Q: What does PBEsol give for the band of the scissor of SiH2 bonded to two Si (one mode per cell) at the reacting site before the step H* + H* → H2(g) (with one atom from each of two neighbouring top atoms that aren't dimerised (SiH-H and GeH-H); each site atom also has an outer H) on H-passivated Si(001)-2×1 (A_cell = 2.4 nm²)?
A: The harmonic wavenumber is 852 cm-1.

Q: What does PBEsol give for the band of the O-H stretch of OH bonded to Si (2 modes per cell) at the reacting site before the step Mo(CO)6 → Mo(CO)5* + CO on hydroxylated α-cristobalite SiO2(101) (single silanols, 4.9 OH/nm²) (A_cell = 1.6 nm²) (remark: such values missed their lab check in r2SCAN+rVV10)?
A: The harmonic wavenumber (intensity-weighted mean) is 3586 cm-1.